Relaxed structures from a DFT study of a free-standing (101) film of 6 cation layers cut from anatase (I41/amd) TiO2; 2×1 cell, bare, doped with 1 La for Ti and 1 interstitial H per 39 Å² cell

They can include metastable forms, forms that only their symmetry keeps from distorting, and reference structures, such as a clean host or a free molecule. Many lattices were held, and may come from another functional. Learned potentials proposed many of the starting structures, and made any amorphous part.

A film (1 H, 1 La, 48 O and 23 Ti atoms), relaxed in r2SCAN+rVV10:
73
Lattice="7.5494 0 0 1.8873 5.1251 0 0 0 34.5" pbc="T T F"
O 3.802 3.147 7.006
O 7.577 3.146 7.006
O 3.802 0.134 7.653
O 7.576 0.134 7.654
Ti 3.802 4.747 7.869
Ti 7.576 4.746 7.867
O 1.915 1.584 8.412
O 5.689 1.584 8.411
Ti 3.803 1.969 8.421
Ti 7.577 1.967 8.423
O 3.802 3.81 9.375
O 7.577 3.811 9.375
O 3.804 1.564 10.462
O 7.578 1.564 10.464
Ti 3.805 3.314 11.306
Ti 7.579 3.311 11.301
O 1.916 3.719 11.387
O 5.692 3.719 11.386
O 1.917 0.086 11.937
O 5.691 0.088 11.936
Ti 3.805 0.459 12.025
Ti 7.578 0.453 12.033
O 3.804 2.271 12.845
O 7.581 2.272 12.846
O 3.806 0.083 13.98
O 7.578 0.083 13.984
Ti 3.807 1.885 14.772
Ti 7.579 1.883 14.758
O 1.917 2.272 14.882
O 5.695 2.273 14.878
O 3.807 3.753 15.445
O 7.58 3.754 15.446
Ti 1.918 4.117 15.577
Ti 5.695 4.134 15.555
O 3.807 0.83 16.339
O 7.584 0.829 16.339
O 1.921 3.776 17.5
O 5.692 3.778 17.486
Ti 7.582 0.475 18.232
Ti 3.812 0.475 18.271
O 1.92 0.859 18.384
O 5.699 0.851 18.379
O 7.583 2.335 18.947
O 3.809 2.326 18.965
Ti 1.918 2.687 19.116
Ti 5.699 2.722 19.058
O 1.943 4.543 19.842
O 5.688 4.533 19.839
O 1.901 2.367 21.027
O 5.711 2.362 20.979
Ti 1.922 4.208 21.712
Ti 5.703 4.183 21.799
O 3.812 4.584 21.91
O 7.593 4.568 21.87
O 3.804 0.925 22.424
O 7.592 0.922 22.521
Ti 5.705 1.335 22.531
Ti 1.936 1.268 22.68
O 1.985 3.16 23.342
O 5.685 3.093 23.35
O 5.549 0.833 24.428
O 2.022 1.004 24.631
Ti 2.002 2.811 25.153
O 7.594 2.992 25.248
Ti 5.729 2.603 25.414
O 3.862 3.042 25.458
Ti 7.556 4.947 25.901
O 1.785 4.547 26.097
O 5.933 4.252 26.538
O 5.736 1.426 26.833
La 3.844 5.033 26.788
O 1.882 2.184 27.252
H 1.016 2.533 27.494

A film (1 H, 1 La, 48 O and 23 Ti atoms), relaxed in r2SCAN+rVV10:
73
Lattice="7.5494 0 0 1.8873 5.1251 0 0 0 34" pbc="T T F"
O 3.767 3.141 7.005
O 7.543 3.14 7.007
O 3.768 0.126 7.656
O 7.543 0.126 7.657
Ti 3.768 4.74 7.87
Ti 7.543 4.739 7.87
O 1.881 1.578 8.41
O 5.655 1.578 8.409
Ti 3.768 1.962 8.419
Ti 7.542 1.961 8.423
O 3.769 3.802 9.375
O 7.543 3.802 9.376
O 3.769 1.554 10.46
O 7.543 1.554 10.463
Ti 3.768 3.305 11.304
Ti 7.544 3.3 11.304
O 1.881 3.708 11.386
O 5.656 3.708 11.386
O 1.882 0.077 11.934
O 5.656 0.077 11.936
Ti 3.77 0.448 12.019
Ti 7.543 0.445 12.031
O 3.767 2.26 12.844
O 7.546 2.26 12.846
O 3.767 0.071 13.976
O 7.544 0.069 13.982
Ti 3.768 1.875 14.766
Ti 7.544 1.864 14.765
O 1.881 2.255 14.884
O 5.657 2.259 14.874
O 3.769 3.739 15.443
O 7.543 3.74 15.439
Ti 5.659 4.117 15.544
Ti 1.878 4.108 15.575
O 3.774 0.814 16.335
O 7.54 0.813 16.34
O 1.876 3.758 17.495
O 5.66 3.76 17.479
Ti 7.549 0.442 18.253
Ti 3.764 0.461 18.253
O 1.881 0.837 18.369
O 5.659 0.823 18.388
O 3.769 2.307 18.941
O 7.544 2.315 18.946
Ti 5.66 2.692 19.036
Ti 1.878 2.675 19.111
O 1.927 4.51 19.846
O 5.621 4.513 19.836
O 1.871 2.321 21.01
O 5.659 2.337 20.96
Ti 1.889 4.137 21.757
Ti 5.657 4.173 21.757
O 7.548 4.543 21.838
O 3.775 4.506 21.987
O 3.761 0.898 22.432
O 7.553 0.889 22.478
Ti 5.674 1.285 22.485
Ti 1.88 1.271 22.688
O 1.888 3.101 23.344
O 5.688 3.052 23.332
H 3.82 3.615 24.206
O 5.569 0.787 24.406
O 1.912 0.915 24.614
O 3.809 3.211 25.092
Ti 1.853 2.649 25.332
Ti 5.747 2.578 25.325
O 7.537 2.907 25.263
Ti 7.482 4.964 25.932
O 1.672 4.527 26.187
O 5.833 4.211 26.44
O 5.515 1.463 26.785
La 3.763 5.007 26.871
O 2.21 2.058 26.995

A film (1 H, 1 La, 48 O and 23 Ti atoms), relaxed in r2SCAN+rVV10:
73
Lattice="7.5494 0 0 1.8873 5.1251 0 0 0 35.4" pbc="T T F"
O 3.439 3.062 7.017
O 7.214 3.068 7.009
O 3.439 0.046 7.671
O 7.213 0.047 7.665
Ti 3.439 4.659 7.883
Ti 7.212 4.665 7.881
O 1.551 1.501 8.414
O 5.327 1.501 8.413
Ti 3.438 1.884 8.433
Ti 7.215 1.885 8.416
O 3.439 3.721 9.387
O 7.212 3.721 9.383
O 3.441 1.471 10.473
O 7.213 1.472 10.457
Ti 3.442 3.204 11.319
Ti 7.211 3.232 11.315
O 1.552 3.623 11.389
O 5.326 3.621 11.399
O 3.439 5.122 11.935
O 7.214 5.116 11.939
Ti 7.22 0.371 11.99
Ti 3.433 0.361 12.052
O 7.21 2.168 12.847
O 3.44 2.171 12.86
O 5.322 5.097 13.992
O 9.109 5.101 13.959
Ti 3.444 1.737 14.796
Ti 7.201 1.79 14.774
O 5.324 2.148 14.893
O 1.551 2.151 14.877
O 7.213 3.64 15.414
O 3.44 3.641 15.455
Ti 1.563 4.027 15.466
Ti 5.32 4.007 15.618
O 7.189 0.689 16.343
O 3.45 0.698 16.359
O 1.522 3.607 17.423
O 5.366 3.613 17.511
Ti 3.441 0.279 18.327
Ti 7.21 0.371 18.271
O 1.54 0.716 18.307
O 5.33 0.694 18.442
Ti 1.559 2.615 18.885
O 3.407 2.149 19.059
O 7.245 2.148 19.063
Ti 5.288 2.568 19.205
O 1.655 4.269 19.806
O 5.176 4.385 19.85
O 5.365 2.225 21.022
O 7.175 4.641 21.546
Ti 1.595 4.24 21.774
Ti 5.335 4.12 21.951
O 3.485 4.567 22.018
O 1.448 2.591 22.193
Ti 5.328 1.192 22.613
O 3.684 0.58 23.109
O 6.931 0.437 23.166
O 5.417 2.931 23.36
La 1.529 1.087 23.989
H 4.11 3.433 24.391
O 3.369 3.852 24.89
O 3.241 1.384 25.844
O 7.268 1.543 25.95
O 1.429 3.621 26.734
Ti 3.359 3.204 26.758
O 5.295 3.565 26.798
Ti 7.115 3.147 27.085
Ti 7.149 0.41 27.329
Ti 3.353 0.458 27.341
O 3.349 5.025 27.578
O 7.147 5.07 27.605
O 3.379 2.031 28.215
O 7.117 1.959 28.391

A film (1 H, 1 La, 48 O and 23 Ti atoms), relaxed in r2SCAN+rVV10:
73
Lattice="7.5494 0 0 1.8873 5.1251 0 0 0 35" pbc="T T F"
O 3.569 3.177 6.991
O 7.345 3.175 6.99
O 3.569 0.165 7.636
O 7.343 0.165 7.638
Ti 7.342 4.777 7.845
Ti 3.569 4.778 7.854
O 1.682 1.614 8.397
O 5.456 1.615 8.394
Ti 3.57 2 8.408
Ti 7.344 1.996 8.41
O 3.569 3.842 9.36
O 7.342 3.846 9.355
O 7.343 1.599 10.447
O 3.569 1.598 10.45
Ti 3.572 3.347 11.294
Ti 7.34 3.347 11.269
O 1.679 3.755 11.369
O 5.457 3.755 11.37
O 1.682 0.12 11.925
O 5.454 0.124 11.921
Ti 3.569 0.497 12.015
Ti 7.341 0.477 12.027
O 3.567 2.309 12.833
O 7.344 2.314 12.825
O 3.568 0.125 13.974
O 7.339 0.126 13.97
Ti 7.335 1.938 14.708
Ti 3.572 1.924 14.772
O 1.678 2.324 14.864
O 5.456 2.316 14.868
O 3.568 3.793 15.442
O 7.339 3.801 15.436
Ti 1.678 4.142 15.589
Ti 5.455 4.185 15.553
O 3.555 0.875 16.336
O 7.361 0.889 16.307
O 1.673 3.845 17.504
O 5.448 3.829 17.484
Ti 7.333 0.573 18.148
Ti 3.566 0.512 18.298
O 1.68 0.936 18.388
O 5.453 0.907 18.351
O 3.559 2.376 18.968
O 7.344 2.402 18.961
Ti 5.446 2.785 19.058
Ti 1.675 2.72 19.186
O 1.748 4.667 19.793
O 5.423 4.555 19.86
O 5.423 2.28 20.946
O 1.697 2.529 21.12
Ti 1.77 4.344 21.544
O 7.351 4.414 21.818
Ti 5.489 4.123 21.896
O 3.569 4.494 22.001
Ti 5.425 1.314 22.47
O 7.165 0.754 22.726
O 3.712 0.708 22.818
O 5.445 2.944 23.354
La 1.634 1.36 23.503
H 3.754 3.252 24.155
O 2.847 3.336 24.522
O 2.786 0.889 25.563
O 6.689 1.076 25.583
O 8.472 3.136 26.313
Ti 2.882 2.746 26.473
O 4.766 3.102 26.476
Ti 6.62 2.658 26.695
Ti 8.516 5.06 26.938
Ti 4.736 5.107 27.062
O 2.83 4.546 27.267
O 6.643 4.588 27.271
O 2.841 1.573 27.922
O 6.641 1.491 28.01

A film (1 H, 1 La, 48 O and 23 Ti atoms), relaxed in r2SCAN+rVV10:
73
Lattice="7.5494 0 0 1.8873 5.1251 0 0 0 34.6" pbc="T T F"
O 3.66 3.133 7.025
O 7.436 3.133 7.017
O 3.661 0.122 7.667
O 7.436 0.123 7.665
Ti 3.662 4.734 7.886
Ti 7.434 4.735 7.871
O 1.774 1.571 8.429
O 5.547 1.572 8.425
Ti 3.661 1.957 8.443
Ti 7.435 1.953 8.438
O 3.661 3.799 9.393
O 7.434 3.805 9.383
O 3.66 1.556 10.489
O 7.435 1.559 10.474
Ti 3.664 3.301 11.326
Ti 7.431 3.311 11.295
O 1.773 3.714 11.4
O 5.548 3.715 11.402
O 1.776 0.08 11.958
O 5.546 0.082 11.953
Ti 7.436 0.438 12.052
Ti 3.661 0.452 12.063
O 7.429 2.278 12.849
O 3.669 2.267 12.872
O 3.658 0.082 14.024
O 7.437 0.094 13.989
Ti 7.426 1.912 14.731
Ti 3.67 1.876 14.803
O 1.776 2.288 14.883
O 5.548 2.273 14.915
O 3.669 3.752 15.484
O 7.428 3.763 15.462
Ti 1.777 4.105 15.596
Ti 5.545 4.137 15.631
O 7.452 0.864 16.325
O 3.652 0.831 16.384
O 1.766 3.811 17.486
O 5.559 3.8 17.58
Ti 7.424 0.558 18.16
Ti 3.685 0.464 18.325
O 1.782 0.859 18.425
O 5.546 0.896 18.391
O 3.674 2.362 18.949
O 7.428 2.339 19.023
Ti 1.795 2.683 19.133
Ti 5.545 2.725 19.213
O 1.704 4.608 19.755
O 5.633 4.545 19.976
O 1.892 2.501 20.99
O 5.37 2.335 21.121
Ti 1.785 4.339 21.51
Ti 5.525 4.119 21.914
O 3.659 4.437 21.993
O 7.273 1.007 22.071
O 7.541 4.281 22.168
O 3.796 0.726 22.725
Ti 5.557 1.245 22.728
La 1.614 1.49 23.128
O 5.566 2.977 23.619
H 3.476 3.475 23.948
O 2.534 3.439 24.185
O 6.198 0.805 24.633
O 2.338 0.858 25.229
Ti 6.105 2.673 25.63
O 8.003 3.007 25.621
O 4.225 3.042 26.125
Ti 2.396 2.693 26.162
Ti 8.017 5.004 26.181
O 6.179 4.5 26.486
Ti 4.25 5.021 26.673
O 2.268 4.49 26.821
O 6.137 1.484 27.018
O 2.351 1.464 27.583

A film (1 H, 1 La, 48 O and 23 Ti atoms), relaxed in r2SCAN+rVV10:
73
Lattice="7.5494 0 0 1.8873 5.1251 0 0 0 34.7" pbc="T T F"
O 3.727 3.143 6.984
O 7.503 3.141 6.98
O 3.727 0.13 7.629
O 7.502 0.131 7.63
Ti 3.727 4.743 7.847
Ti 7.501 4.742 7.836
O 1.841 1.58 8.389
O 5.614 1.581 8.385
Ti 3.728 1.965 8.4
Ti 7.502 1.962 8.401
O 7.5 3.811 9.346
O 3.727 3.806 9.353
O 3.727 1.561 10.444
O 7.503 1.564 10.436
Ti 3.73 3.311 11.284
Ti 7.5 3.31 11.264
O 1.84 3.717 11.363
O 5.615 3.719 11.361
O 1.842 0.084 11.915
O 5.613 0.086 11.913
Ti 7.5 0.445 12.017
Ti 3.729 0.457 12.009
O 3.733 2.269 12.829
O 7.497 2.279 12.814
O 3.723 0.082 13.974
O 7.505 0.093 13.952
Ti 7.499 1.898 14.71
Ti 3.731 1.887 14.753
O 1.842 2.285 14.847
O 5.614 2.274 14.867
O 3.733 3.751 15.438
O 7.496 3.763 15.42
Ti 1.839 4.113 15.568
Ti 5.615 4.137 15.556
O 3.72 0.828 16.334
O 7.517 0.856 16.294
O 1.831 3.804 17.45
O 5.621 3.789 17.517
Ti 7.505 0.534 18.163
Ti 3.738 0.487 18.257
O 5.613 0.898 18.342
O 1.85 0.869 18.38
O 3.735 2.357 18.909
O 7.495 2.34 18.998
Ti 1.85 2.712 19.119
Ti 5.612 2.73 19.097
O 1.797 4.61 19.738
O 5.695 4.533 19.89
O 1.955 2.502 20.966
O 5.408 2.316 21.089
Ti 1.869 4.323 21.565
Ti 5.59 4.129 21.789
O 3.782 4.491 21.798
O 7.532 4.382 21.945
O 7.358 1.007 22.163
Ti 5.595 1.252 22.625
O 3.87 0.62 22.852
La 1.782 1.445 23.08
O 5.634 2.909 23.644
O 2.047 3.765 23.59
H 8.784 4.144 23.953
O 6.026 0.657 24.703
O 1.949 0.877 25.344
Ti 5.873 2.608 25.557
O 7.783 2.943 25.749
O 3.837 2.961 25.972
Ti 7.734 4.974 26.275
Ti 2.062 2.527 26.424
O 5.848 4.399 26.44
Ti 3.941 4.855 26.652
O 1.998 4.397 26.941
O 5.772 1.457 27.047
O 2.124 1.282 27.72

A film (1 H, 1 La, 48 O and 23 Ti atoms), relaxed in r2SCAN+rVV10:
73
Lattice="7.5494 0 0 1.8873 5.1251 0 0 0 34.6" pbc="T T F"
O 3.792 3.141 7.022
O 7.57 3.141 7.014
O 3.793 0.13 7.664
O 7.568 0.131 7.663
Ti 3.795 4.741 7.883
Ti 7.566 4.743 7.869
O 1.907 1.579 8.426
O 5.68 1.58 8.421
Ti 3.794 1.965 8.441
Ti 7.568 1.96 8.434
O 3.797 3.807 9.39
O 7.565 3.813 9.38
O 3.795 1.564 10.486
O 7.569 1.567 10.469
Ti 3.8 3.308 11.325
Ti 7.565 3.323 11.293
O 1.908 3.724 11.393
O 5.683 3.722 11.403
O 5.68 0.09 11.949
O 1.91 0.088 11.955
Ti 7.571 0.449 12.04
Ti 3.794 0.462 12.061
O 7.568 2.285 12.843
O 3.798 2.275 12.869
O 3.793 0.092 14.02
O 7.57 0.101 13.981
Ti 7.559 1.928 14.728
Ti 3.803 1.881 14.806
O 1.91 2.296 14.885
O 5.68 2.288 14.902
O 3.801 3.765 15.474
O 7.564 3.771 15.464
Ti 1.914 4.125 15.574
Ti 5.678 4.147 15.627
O 7.569 0.875 16.31
O 3.797 0.836 16.385
O 1.917 3.838 17.484
O 5.668 3.79 17.566
Ti 7.55 0.578 18.155
Ti 3.803 0.444 18.339
O 1.917 0.895 18.385
O 5.67 0.861 18.405
O 3.808 2.344 18.981
O 7.555 2.374 18.951
Ti 1.923 2.711 19.084
Ti 5.67 2.716 19.2
O 1.908 4.677 19.78
O 5.69 4.497 19.965
O 1.933 2.508 20.927
O 5.622 2.224 21.128
Ti 1.897 4.335 21.524
Ti 5.612 3.989 21.939
O 3.779 4.281 22.033
O 7.664 4.259 22.091
O 7.476 0.889 22.425
O 3.976 0.596 22.688
Ti 5.714 1.193 22.788
La 1.988 1.495 23.028
O 5.631 2.932 23.623
H 8.45 3.835 24.062
O 1.806 3.526 24.211
O 5.743 0.76 24.807
O 1.638 0.946 25.236
Ti 5.597 2.702 25.73
O 3.692 3.072 25.937
O 7.468 3.074 25.956
Ti 1.835 2.727 26.199
Ti 7.485 5.056 26.383
O 5.593 4.556 26.51
Ti 3.688 5.058 26.648
O 1.79 4.522 26.935
O 5.534 1.559 27.167
O 1.915 1.488 27.586

A film (1 H, 1 La, 48 O and 23 Ti atoms), relaxed in r2SCAN+rVV10:
73
Lattice="7.5494 0 0 1.8873 5.1251 0 0 0 34.9" pbc="T T F"
O 3.346 3.151 6.983
O 7.117 3.157 6.988
O 3.344 0.142 7.635
O 7.12 0.142 7.632
Ti 3.343 4.754 7.829
Ti 7.122 4.756 7.854
O 1.456 1.595 8.382
O 5.232 1.593 8.391
Ti 3.342 1.969 8.407
Ti 7.119 1.981 8.404
O 3.343 3.828 9.345
O 7.123 3.819 9.358
O 3.34 1.579 10.442
O 7.119 1.578 10.446
Ti 3.338 3.329 11.239
Ti 7.122 3.325 11.302
O 1.46 3.732 11.369
O 5.228 3.739 11.362
O 1.455 0.107 11.918
O 5.232 0.097 11.925
Ti 3.341 0.444 12.044
Ti 7.121 0.483 12.008
O 3.366 2.302 12.809
O 7.107 2.287 12.835
O 3.338 0.119 13.986
O 7.116 0.103 13.962
Ti 3.34 1.944 14.655
Ti 7.118 1.892 14.8
O 1.46 2.291 14.843
O 5.234 2.322 14.879
O 3.351 3.793 15.447
O 7.112 3.766 15.45
Ti 9.001 4.17 15.525
Ti 5.227 4.109 15.665
O 7.086 0.815 16.343
O 3.422 0.923 16.288
O 1.432 3.664 17.423
O 5.253 3.908 17.613
Ti 3.447 0.585 18.04
O 1.466 0.686 18.264
Ti 7.165 0.377 18.373
O 5.251 0.768 18.466
Ti 1.434 2.686 18.943
O 3.162 2.109 19.243
O 7.281 2.078 19.336
O 9.011 4.322 19.83
La 5.186 2.693 20.034
H 7.34 4.655 20.538
O 6.446 4.791 20.927
O 6.341 2.446 22.109
O 2.888 2.578 22.109
O 4.586 4.664 22.797
Ti 6.53 4.24 22.85
O 8.406 4.605 22.861
Ti 2.713 4.163 23.054
O 0.842 1.027 23.451
Ti 2.744 1.374 23.513
O 4.607 0.93 23.607
Ti 6.512 1.413 23.596
O 6.528 3.14 24.465
O 2.704 3.175 24.528
O 2.672 0.891 25.504
O 6.548 0.855 25.529
Ti 6.509 2.696 26.483
O 4.61 3.067 26.499
Ti 2.718 2.676 26.56
O 8.39 3.063 26.558
Ti 4.606 5.025 26.981
Ti 8.391 5.049 27.035
O 6.495 4.542 27.199
O 2.729 4.524 27.271
O 2.745 1.469 27.917
O 6.48 1.51 27.904

A film (1 H, 1 La, 48 O and 23 Ti atoms), relaxed in r2SCAN+rVV10:
73
Lattice="7.5494 0 0 1.8873 5.1251 0 0 0 34.5" pbc="T T F"
O 3.762 4.036 6.976
O 7.549 4.05 6.983
O 3.768 1.043 7.61
O 7.542 1.038 7.615
Ti 1.885 0.518 7.794
Ti 5.65 0.527 7.837
O 1.881 2.489 8.389
O 5.655 2.485 8.37
Ti 3.765 2.862 8.429
Ti 7.545 2.862 8.395
O 3.789 4.744 9.324
O 7.52 4.722 9.355
O 7.511 2.463 10.424
O 3.799 2.503 10.451
Ti 3.786 4.21 11.189
Ti 7.524 4.247 11.264
O 1.878 4.621 11.319
O 5.66 4.618 11.413
O 1.886 1.012 11.867
O 5.654 0.964 11.996
Ti 7.57 1.339 11.954
Ti 3.75 1.333 12.224
O 7.572 3.129 12.804
O 3.742 3.212 12.827
H 3.721 3.555 13.773
O 3.631 0.944 14.005
O 7.679 0.939 13.97
Ti 7.581 2.711 14.653
O 7.552 4.635 14.938
O 3.755 4.289 15.162
Ti 5.644 4.719 15.236
O 5.882 2.804 15.346
Ti 1.877 4.777 15.355
O 1.667 2.864 15.468
La 3.793 2.531 16.807
O 3.732 0.226 16.917
O 7.578 0.316 16.983
O 1.917 3.071 18.213
O 5.665 3.057 18.234
Ti 1.878 4.856 18.837
O 1.894 0.073 19.016
O 5.665 0.133 19.024
Ti 5.677 4.784 18.974
O 3.776 1.639 19.444
O 7.558 1.587 19.682
Ti 1.87 2.008 19.76
Ti 5.697 1.974 19.779
O 1.853 3.801 20.542
O 5.698 3.83 20.572
O 1.991 1.613 21.666
O 5.575 1.621 21.684
Ti 1.903 3.456 22.447
Ti 5.655 3.431 22.537
O 3.778 3.811 22.59
O 7.553 3.797 22.604
O 7.554 0.201 23.083
O 3.778 0.152 23.193
Ti 1.893 0.604 23.226
Ti 5.663 0.559 23.226
O 1.88 2.328 24.054
O 5.673 2.32 24.072
O 1.862 0.078 25.147
O 5.696 0.079 25.153
Ti 1.889 1.922 26.092
Ti 5.664 1.923 26.112
O 3.777 2.304 26.106
O 7.552 2.307 26.125
Ti 3.773 4.27 26.655
Ti 7.558 4.267 26.659
O 1.891 3.752 26.88
O 5.664 3.76 26.861
O 1.898 0.744 27.513
O 5.656 0.742 27.524

A film (1 H, 1 La, 48 O and 23 Ti atoms), relaxed in r2SCAN+rVV10:
73
Lattice="7.5494 0 0 1.8873 5.1251 0 0 0 34.4" pbc="T T F"
O 3.671 3.052 7.008
O 7.433 3.054 7.022
O 3.666 0.042 7.665
O 7.438 0.044 7.658
Ti 3.661 4.655 7.855
Ti 7.443 4.654 7.881
O 1.776 1.495 8.409
O 5.553 1.492 8.424
Ti 3.664 1.871 8.433
Ti 7.44 1.877 8.44
O 3.651 3.732 9.37
O 7.454 3.718 9.389
O 3.664 1.487 10.46
O 7.44 1.472 10.487
Ti 3.66 3.24 11.273
Ti 7.444 3.219 11.318
O 1.777 3.627 11.414
O 5.553 3.646 11.372
O 1.773 0.009 11.942
Ti 3.667 0.356 12.047
O 7.445 5.122 11.957
Ti 7.438 0.371 12.07
O 3.69 2.213 12.831
O 7.42 2.183 12.867
O 3.656 0.025 13.964
O 7.452 0.017 14.047
Ti 3.655 1.858 14.695
Ti 7.466 1.798 14.792
O 1.774 2.249 14.848
O 5.558 2.175 14.922
O 7.453 3.709 15.39
O 3.654 3.66 15.519
Ti 5.554 4.02 15.583
Ti 1.752 4.052 15.668
O 3.524 0.806 16.272
O 7.597 0.769 16.42
O 5.742 3.773 17.424
O 1.566 3.687 17.625
Ti 3.738 0.452 18.036
Ti 7.644 0.337 18.298
O 5.517 0.727 18.287
O 1.828 0.03 18.561
O 3.274 2.118 18.842
O 7.638 2.023 19.263
Ti 1.681 2.826 19.381
La 5.347 2.748 19.477
O 9.156 4.531 20.148
H 7.075 4.895 20.274
O 6.108 4.907 20.388
O 2.141 2.448 21.343
O 5.891 2.533 21.687
Ti 2.071 4.287 22.126
O 3.969 4.672 22.15
Ti 5.865 4.308 22.441
O 7.747 4.675 22.471
O 7.765 1.009 22.87
Ti 2.078 1.476 22.924
O 3.962 1.04 23.047
Ti 5.877 1.425 23.124
O 2.09 3.203 23.734
O 5.829 3.251 23.992
O 2.033 0.972 24.91
O 5.919 0.987 25.026
Ti 2.073 2.8 25.857
O 3.954 3.198 25.915
O 7.748 3.21 25.938
Ti 5.855 2.837 25.981
Ti 2.062 0.039 26.42
Ti 5.873 0.042 26.524
O 2.084 4.647 26.679
O 5.847 4.661 26.699
O 2.079 1.648 27.275
O 5.843 1.636 27.392

A film (1 H, 1 La, 48 O and 23 Ti atoms), relaxed in r2SCAN+rVV10:
73
Lattice="7.5494 0 0 1.8873 5.1251 0 0 0 34.3" pbc="T T F"
O 3.743 2.992 7
O 7.505 2.998 6.998
O 9.396 5.111 7.637
O 5.624 5.108 7.655
Ti 3.733 4.595 7.85
Ti 7.51 4.598 7.858
O 1.847 1.436 8.395
O 5.624 1.434 8.407
Ti 3.735 1.816 8.426
Ti 7.512 1.817 8.413
O 3.717 3.671 9.363
O 7.523 3.66 9.366
O 3.737 1.429 10.458
O 7.513 1.411 10.456
Ti 3.735 3.167 11.279
Ti 7.507 3.173 11.285
O 1.845 3.563 11.401
O 5.621 3.592 11.354
O 3.731 5.078 11.928
O 7.513 5.058 11.938
Ti 7.51 0.311 12.025
Ti 3.733 0.3 12.053
O 7.451 2.124 12.828
O 3.768 2.15 12.839
O 1.879 5.093 14.01
O 5.614 5.081 13.963
Ti 3.71 1.76 14.725
Ti 7.521 1.782 14.733
O 1.836 2.225 14.773
O 5.612 2.091 14.951
O 7.512 3.666 15.321
O 3.714 3.573 15.552
Ti 1.852 4.01 15.588
Ti 5.639 3.954 15.608
O 3.428 0.709 16.277
O 7.686 0.751 16.364
O 5.89 3.714 17.423
O 1.533 3.696 17.557
Ti 3.444 0.326 18.094
Ti 7.33 0.391 18.176
O 5.569 0.732 18.172
O 3.737 4.905 18.578
O 3.175 2.07 18.766
O 7.654 1.988 19.212
Ti 1.642 2.882 19.3
La 5.258 2.681 19.409
O 9.051 4.581 20.092
H 7.04 4.853 20.122
O 6.069 4.922 20.205
O 2.144 2.519 21.261
O 5.881 2.601 21.601
Ti 2.021 4.359 22.017
O 3.925 4.737 22.055
Ti 5.806 4.359 22.357
O 7.692 4.746 22.383
O 7.723 1.072 22.78
Ti 2.037 1.547 22.834
O 3.921 1.109 22.932
Ti 5.834 1.476 23.034
O 2.028 3.269 23.648
O 5.761 3.331 23.9
O 2.002 1.038 24.815
O 5.864 1.067 24.935
Ti 2.019 2.877 25.751
O 3.901 3.27 25.83
O 7.691 3.287 25.839
Ti 5.798 2.911 25.896
Ti 2.013 0.116 26.331
Ti 5.822 0.113 26.431
O 2.029 4.722 26.578
O 5.796 4.735 26.615
O 2.015 1.725 27.177
O 5.792 1.709 27.302

A film (1 H, 1 La, 48 O and 23 Ti atoms), relaxed in r2SCAN+rVV10:
73
Lattice="7.5494 0 0 1.8873 5.1251 0 0 0 34.4" pbc="T T F"
O 3.786 3.052 6.979
O 7.503 3.042 7.066
O 3.767 0.027 7.678
O 7.521 0.039 7.66
Ti 3.737 4.646 7.845
Ti 7.552 4.649 7.931
O 1.859 1.484 8.383
Ti 3.753 1.852 8.39
O 5.656 1.482 8.473
Ti 7.536 1.887 8.478
O 3.672 3.718 9.351
O 7.614 3.696 9.43
O 3.72 1.447 10.365
O 7.568 1.467 10.624
Ti 3.745 3.255 11.259
O 5.649 3.653 11.253
Ti 7.551 3.197 11.402
O 1.87 3.654 11.533
Ti 3.735 0.361 11.903
O 3.755 5.122 12.029
O 5.659 0.003 12.066
Ti 7.512 0.403 12.247
O 3.823 2.123 12.675
O 7.425 2.272 13.014
O 5.677 4.814 13.92
H 6.572 4.447 13.967
O 0.062 0.164 14.27
La 3.804 1.895 14.938
Ti 7.58 1.857 15.028
O 1.659 2.629 15.166
O 5.928 2.477 15.466
O 7.502 4.411 15.942
O 3.806 4.023 16.009
Ti 1.721 4.318 16.109
Ti 5.58 4.139 16.385
O 7.682 0.985 16.792
O 3.678 0.82 17.011
O 1.832 3.861 17.994
O 5.689 3.756 18.142
Ti 7.584 0.567 18.745
Ti 3.777 0.567 18.853
O 5.681 0.914 18.95
O 1.879 0.908 19.002
O 3.771 2.394 19.543
O 7.561 2.392 19.531
Ti 1.878 2.823 19.623
Ti 5.677 2.727 19.739
O 1.894 4.593 20.379
O 5.675 4.559 20.458
O 1.89 2.416 21.551
O 5.665 2.382 21.601
Ti 1.896 4.228 22.349
Ti 5.667 4.239 22.384
O 3.777 4.599 22.465
O 7.561 4.592 22.483
O 3.78 0.956 23.042
O 7.557 0.964 23.023
Ti 1.889 1.382 23.101
Ti 5.675 1.355 23.158
O 1.897 3.124 23.935
O 5.669 3.114 23.968
O 1.888 0.881 25.034
O 5.675 0.868 25.059
Ti 1.895 2.722 25.981
Ti 5.67 2.728 25.997
O 3.781 3.107 26.003
O 7.558 3.105 26.014
Ti 3.779 5.071 26.542
Ti 7.559 5.068 26.572
O 1.896 4.557 26.764
O 5.668 4.556 26.766
O 1.898 1.546 27.401
O 5.667 1.547 27.421
